Zn$_2$Ga$_4$SeS$_7$ (space group Pm, No. 6) by r2SCAN+D3(BJ) (remark: doubtful: it includes the strain energy of another functional's geometry) → energy of mixing from ZnGa2Se4 and ZnGa2S4 in the R3m structure 0.092 meV/atom